Simulation summary

With RPBE on r²SCAN+rVV10 geometries, we obtain for one K atom on free-standing pristine monolayer InSe (remark: not checked against measurements) a penetration barrier through the sheet from the landing site of 2.92 eV.
Calculations on TiO2 with a rutile-type crystal structure ((111) epi film, 25% of full strain to WO2, SG C2/c, ideal rutile axes a ≤ b, single domain, 0 K, const. strain) with LDA (remark: the same calculation in r2SCAN+rVV10 missed its lab check; undoped rutile TiO2 comes out much too soft) yield an average static dielectric constant of 213, an out-of-plane static dielectric constant of 231, an a-axis static dielectric constant of 149, a static permittivity in the b direction of 149 and a static dielectric tensor component ε_cc of 341.
Calculations on a Ga atom (with a share of the trapped electrons; neighbours O at 1.88, 1.89 and 2.04 Å; nearest metal Zn at 2.87 Å; 1.6 Å from the defect) at an O vacancy (charge 0; the missing O was bonded to 1 In, 2 Ga and 1 Zn; nearest metals Ga at 1.6 Å, In at 2.1 Å, Ga at 2.2 Å, Zn at 2.5 Å and Ga at 2.9 Å) in reduced-density amorphous InGaZnO4 (ρ = 4.75 g cm⁻³) with r2SCAN (remark: a learned potential made the glass) yield an increase in s-electron count within the atomic sphere relative to the same atom without the defect of 0.15.
With rev-vdW-DF2, we obtain for one Cu atom filling a single Si vacancy in the top atomic layer of the Si-terminated (111) facet of NiSi2 (remark: this method missed its lab check on pure metals) a substitutional energy of Cu at the Si site (μ_Cu and μ_Si from the pure solids) of 0.51 eV and an impurity segregation energy, E(this site) − E(same site type 4.6 Å deep) of 0.75 eV.
With harmonic transition-state theory on r²SCAN+rVV10//rev-vdW-DF2, we obtain for CH3C(N)NC(CH2)CH2* -> CH2C(CH2)NC(CH2)N* + H* on δ-Ni2Si(100) with Ni termination, in the b < a < c setting (remark: the same calculation in rev-vdW-DF2 missed its lab check on barriers) a log10 of the forward rate coefficient in s⁻¹ at 200 °C of 1.5, a log10 of the forward rate coefficient in s⁻¹ at 300 °C of 3.3, a log10 of the forward rate coefficient in s⁻¹ at 400 °C of 4.7 and a log10 of the site-normalized backward rate constant in s⁻¹ at unit coverages, 300 °C of 10.3.
With HSE06, we obtain for tetragonal (P42/nmc) HfO2 co-doped with Y on 3.12% and Sc on 3.12% of the cation sites, with compensating vacancies on 1.56% of the O sites (0 GPa, Hf30YScO63 quasirandom supercell, single configuration) (remark: not checked against measurements; the tetragonal cell is distorted, and is tetragonal only on average) a shortest cell edge in the pseudocubic setting of 5.075 angstrom, an intermediate pseudocubic lattice parameter of 5.102 angstrom and a length of the longest pseudocubic cell edge of 5.201 angstrom.
With HSE06, we obtain for B on Si's site next to interstitial C in diamond cubic Si (Fd-3m) (in its lowest form at each charge) a relaxation volume at charge +1, Fermi level at the top of the valence band of -3.8 Å3, a relaxation volume at charge +1, Fermi level at the bottom of the conduction band of -6.7 Å3, a biaxial strain coefficient of the formation energy ((001) plane, tensile strain positive) in charge state +1, Fermi energy at the valence-band maximum of 29 meV/%, a minimum ∂E_form/∂ε over orientations, uniaxial tension along [110] with lateral relaxation, charge state +1, Fermi level at E_v of -44 meV/% and a maximum strain derivative of the defect formation energy over orientations, uniaxial tension along [110], charge state +1, Fermi level at the VBM of 72 meV/%.
Calculations on an unsupported 6-cation-layer HfO2 (-111) slab cleaved from the monoclinic P21/c phase (bare, doped with 1 Ti for Hf per 44 Å² cell, dopants in the second cation layer) with r²SCAN+rVV10 (remark: this method missed its lab check) yield an energy of Ti segregation from the film's central layers (negative if exothermic) of 0.008 eV per Ti.
Calculations on a free-standing (101) film of 8 cation layers cut from polar orthorhombic (Pca21) ZrO2 (polar axis c, with 4 H2O taken up on each face and 1 × (H⁺ taken off on the positive face and H⁺ added on the negative face) per 37 Å² cell) with r²SCAN on r²SCAN+rVV10 geometries (remark: not checked against measurements) yield a γ_surf (mean of both faces, relative to the crystal and free H2O at 0 K) of -0.5 J m⁻², a ΔE vs. bulk m-phase (P21/c) and free H2O at 0 K of -89.9 meV per cation, an energy of the uncleaved crystal above the bulk monoclinic phase (space group P21/c) of 50.0 meV per cation and a ΔE per cell for H2O uptake by the bare film (ΔE < 0 is favorable) of -11.038 eV.
With DLPNO-CCSD(T)/CBS//B3LYP-D4 plus ωB97M-V/SMD solvation, we obtain for the aqueous reaction HF + H10Si5 (SMILES [SiH2]1[SiH2][SiH2][SiH2][SiH2]1) → SiH2F(SiH2SiH2SiH2SiH3) (1 M in pure H2O, no dissociation, no explicit solvent waters) (remark: checked against only a few measurements; the continuum hydrates HF too weakly) a Gibbs free energy change for the reaction at 25 °C of -76.9 kJ mol⁻¹.
Calculations on the reaction Ru(EtCp)2 → Ru(EtCp)* + EtCp* (Ru(EtCp)2 = bis(ethylcyclopentadienyl)ruthenium) on amorphous HfO2 with 6.7 OH per nm² (1.19 nm² cell, gas at 10 Pa) with transition-state theory on optB88-vdW//r²SCAN+rVV10 (remark: r2SCAN+rVV10 missed its lab check on sticking probabilities; crowded by its periodic images; one patch of a glass that a learned potential made; the product can fall back, so it assumes a further step that takes 1 s; the saddle may be that of another motion; with estimated vibrations) yield a log10 of the net rate per site in s⁻¹ at 150 °C, ignoring competing reactions of -35.1, a log10 of the net rate per site in s⁻¹ at 250 °C, ignoring competing reactions of -28.8, a log10 of the net rate per site in s⁻¹ at 350 °C, ignoring competing reactions of -26.1 and a log10 of the net rate per site in s⁻¹ at 450 °C, ignoring competing reactions of -24.6.
With PBEsol (partly with r²SCAN force constants) + T-matrix and Boltzmann transport, we obtain for an interstitial Cu atom in 4H-silicon carbide (P63mc, No. 186) (4H structure, charge state +1, orientationally averaged, electron-phonon scattering not included) (remark: the same calculation in r2SCAN missed its lab check on dopants that give free carriers; the defect's scattering is probably a little low; from a small supercell, whose images affect the defect strongly) a defect density required to reduce the lattice thermal conductivity by 10% at 300 K of 1.7e+18 cm⁻³ and a defect density required to reduce the lattice thermal conductivity by 50% at 300 K of 5.3e+19 cm⁻³.
Calculations on Cu at the Σ5 symmetric tilt GB in bcc Mo with boundary plane (210) and tilt axis [001] (1.13 solute atoms/nm²) with PBEsol (remark: the same calculation in r2SCAN missed its lab check) yield an E_seg at the most stable site (reference: most stable site in bulk Mo, negative = bound) of -0.99 eV.
With r2SCAN, we obtain for Mg impurity at the (10-11) symmetric tilt boundary with [1-210] tilt axis in hexagonal close-packed Ru (areal solute density 1/0.66 nm⁻²) (remark: not checked against measurements) a ΔE_seg,FS from substitutional bulk Ru, minimum-energy site on either fracture surface, negative if bound of -1.88 eV.
With r²SCAN+rVV10, we obtain for wurtzite GaN with Sc on 8.33% of the cation sites ((0001) film at +1% biaxial strain, one quasi-random Ga44Sc4N48 cell) a crystallographic density of 5.795 g/cm3, an effective frequency of polar phonons polarised perpendicular to c of 538 1/cm and an effective polar phonon frequency along the c axis of 507 1/cm.
Calculations on LaPt4Ge12 (Im-3) (r2SCAN structure) with r²SCAN + Boltzmann transport with a constant mean free path (remark: this method missed its lab check) yield a normal Hall coefficient at 295 K (low field, negative for n-type conduction) of 2.87 ×10⁻¹⁰ m³/C.